Compound	Space group	System	Theory	Remark	Result
MgZnSe2	P-4m2	Sn on Zn's site, an ordered alloy	HSE06 hybrid DFT	-	shortest Sn–Se separation, defect charge +1 2.67 Å; Δr(Sn) from the lattice site, q = +1 0.01 Å; shortest Sn–Se separation, defect charge 0 2.81 Å; Δr(Sn) from the lattice site, q = 0 0.03 Å
R3m-phase InGaZnO4 doped on the Zn site at Sn/(Sn + Zn) = 25 at.% (3.1×10²¹ Sn atoms/cm³)	-	layered Ga/Zn ordering, periodically repeated neutral impurities of C_s symmetry, r2SCAN lattice of the pure host crystal, spin-orbit coupling not included	TASK on r2SCAN geometries	not checked against measurements; the host is distorted throughout the cell; another form is close in energy, and other methods may prefer it	change in VBM energy due to doping, with the host atom cores as reference -0.309 eV; VBM spectral weight 56 %; Sn contribution to the valence band maximum 0.7 %
InGaZnO4 (amorphous, quench rate = 3 K/ps)	-	metal with a share of the trapped electrons at interstitial H (charge -1; with two electrons trapped on metals)	LAK ΔSCF on r2SCAN geometries	not checked against measurements; a learned potential made the glass; without the cell's charged background, about 0.2 eV higher per unit of positive charge; most sites may ionize in a larger cell; some sites aren't minima in HSE06; most sites include a lasting rearrangement of the glass; most sites are probably less stable than at charge +1	site-averaged In 3d CLS (33 In sites, site BE minus mean In BE in the defect-free film) -0.50 eV; In 3d BE shift vs. the defect-free film's In mean (lowest of 33 In sites) -1.26 eV; In 3d BE shift vs. the defect-free film's In mean (highest of 33 sites occupied by In) -0.02 eV; mean In 3d core-level binding-energy shift over the 8 sites bonded to 3 O (relative to the In mean in the defect-free film) -0.56 eV; mean In 3d core-level binding-energy shift over the 18 sites bonded to 4 O (relative to the In mean in the defect-free film) -0.43 eV; mean In 3d core-level binding-energy shift over the 7 sites bonded to 5 O (relative to the In mean in the defect-free film) -0.61 eV
amorphous In-Ga-Zn oxide (In:Ga:Zn = 1:3:2)	-	O atom (of a hydroxyl; neighbours Ga at 1.88 Å (which has 5 O), In at 2.59 Å (6 O); H at 0.968 Å; 0.97 Å from the defect) at interstitial H (charge +1; as a hydroxyl; nearest metals Ga at 2.4 Å, Zn at 2.6 Å, In at 3.0 Å, Ga at 3.1 Å and Zn at 3.3 Å), 1 eV broadening, energy scale calibrated to ZnO's measured peak	LAK with a full core hole on r2SCAN geometries	such values missed their lab check; a learned potential made the glass	O K-edge absorption onset at a cross section of 0.25 Mb 532.87 eV; centre of gravity of the oxygen K-edge X-ray absorption spectrum over 528–548 eV 538.88 eV; position of the 1st of 3 absorption peaks at the O K edge 536.0 eV; absorption peak position E_peak at the O K edge (peak 2 of 3) 538.3 eV; position of the 3rd of 3 oxygen K-edge X-ray absorption peaks 547.0 eV
monoclinic gallia	-	F_O–Ca_Ga pair, charge +1, spin 1/2, on the O site with 3 Ga at a mean 1.91 Å and the Ga site with 6 O at a mean 2.00 Å, about C1 symmetry, nucleus: F with 2 Ga at 1.90 to 2.18 Å and 1 Ca at 2.24 Å, part of the defect, 3.58 Å from the atom with the most spin	DD-PBE0 on HSE06 geometries	-	isotropic ¹⁹F hyperfine coupling constant -0.38 MHz; anisotropic ¹⁹F hyperfine constant b (A∥ = a + 2b) 1.28 MHz; ∫(ρ↑ − ρ↓) dV over the atom's Voronoi cell 0.000 electrons
diamond cubic Si	Fd-3m	Au on Si's site next to interstitial O, net spin 0 μB at charge +1 and 1 μB at charge 0	HISS	such values missed their lab check	PL band width W(0 K) for electron capture by the +1 state 0.12 eV; PL band width W(0 K) for hole capture by the 0 state 0.11 eV
amorphous Ga-Zn-O with Ga:Zn = 5:1	-	O atom (bonded to 3 Ga; 3.81 Å from the defect) at an O vacancy holding one H (charge -1; as H on metal; the missing O was bonded to 3 Ga; nearest metals Ga at 1.6 Å, Ga at 2.1 Å, Ga at 2.2 Å, Zn at 3.2 Å and Ga at 3.6 Å)	HSE06 on r2SCAN geometries	such values missed their lab check; a learned potential made the glass; metals trap two of the electrons	¹⁷O C_Q 6.03 MHz
7.6×10²⁰ cm⁻³ V-doped SiC (polytype 3C, F-43m, Si-site dopant fraction 1.56%)	-	periodically repeated neutral impurity with -42m point symmetry, at the pure host's r2SCAN lattice constants, SOC not included	r2SCAN meta-GGA	not checked against measurements; another form is close in energy, and other methods may prefer it	net magnetisation per impurity atom 1 μB; local magnetic moment of V 0.96 μB; spin moment on the atoms adjacent to V -0.08 μB
the aqueous cleavage of the Si-Br bond of Si(SiH3)3-Br (a cluster model of silicon after a halogen's etch) by acid hydrolysis with H3O⁺	-	no further explicit waters, etchant at 1 mol/L, direct path with no adduct	LC-ωPBE-D3(BJ)/SMD//B3LYP-D4	this method missed its lab check; with so few waters the separated reactants lie too high, so the etchant seems too reactive	G_rel of the reactant complex (RC) at 25 °C, with the infinitely separated reactants set to zero 27.0 kJ mol⁻¹; Gibbs energy of activation Δ‡G at 25 °C referenced to the separated reactants (Si–O bond making, Si–Br bond breaking, hydrogen transfer) 207.3 kJ mol⁻¹; Gibbs energy ΔG of the post-reactive complex relative to the reactants at infinite separation (25 °C) 70.2 kJ mol⁻¹
gaseous MnCp(CO)2(PF3)	-	name: dicarbonyl(cyclopentadienyl)(trifluorophosphine)manganese	ωB97M-V//ωB97X-D3(BJ)	-	weight of Mn-centered 3d orbitals in the relaxed anion's excess-electron orbital 59 %; weight of C-centered 2p orbitals in the relaxed anion's excess-electron orbital 19 %; weight of P-centered 3s orbitals in the relaxed anion's excess-electron orbital 8 %; RMS radius of the excess-electron orbital in the relaxed anion 1.7 Å
SiO2 on (1-100)-oriented GaN	-	N atom (bonded to 4 Ga at 1.95 to 1.97 Å; 3.2 Å from the defect's centre; 3.4 Å into the GaN from the interface) at an N vacancy (charge +1; 4.4 Å into the GaN from the interface) in a stack	PBEsol ΔSCF on HSE06 geometries	atoms' shifts narrowly missed their lab check; one small model of the interface	N 1s XPS peak shift towards higher binding energy from the mean peak position inside defect-free GaN 0.49 eV; initial-state contribution to the N 1s core-level shift relative to the mean line position inside defect-free GaN 0.58 eV; total N 1s BE shift minus its initial-state part (ref. mean line inside defect-free GaN) -0.09 eV
isolated Nb adatom on W(211)	-	-	RPBE	the same calculation in r2SCAN+rVV10 missed its lab check on metal adatoms	adatom adsorption energy E_ads (gas-phase atom as zero, negative if bound) -6.518 eV